[GW (G₀W₀@r2SCAN)] tetragonal Cu3PS4 (I-42m, No. 121): quasiparticle weight at valence top = 0.71, quasiparticle weight at conduction bottom = 0.76